When a substitutional boron impurity at the selenium site (BSe) in ZnSe is calculated with r²SCAN, the B–Se nearest-neighbour bond length for charge +3 is 1.99 Å and the off-center distance of the B dopant, charge state +3 is 2.39 Å.
We ran HSE on a boron interstitial (B(i)) in antimonselite (Sb2Se3) and found that its B–Se nearest-neighbour bond length for charge +3 is 2.04 Å, its B–Se nearest-neighbour bond length for charge +1 is 2.03 Å and its B–Se nearest-neighbour bond length for charge -1 is 2.03 Å.